Calculated properties

compound & symmetry & functional & ħω_p [eV] & Fermi velocity v$_{F}$ (rms) [×10⁵ m/s] & bulk resistivity × electron mean free path [×10⁻¹⁶ Ω m²] & lowest plasma frequency ω$_{p}$ [eV] & maximum plasma energy ħω_p [eV] & ρλ along the most favorable axis [×10⁻¹⁶ Ω m²] \\
\hline
Ag$_{6}$AlSb & #123 & r2SCAN & 6.16 & 10.1 & 13.9 & 5.01 & 6.66 & 12.0 \\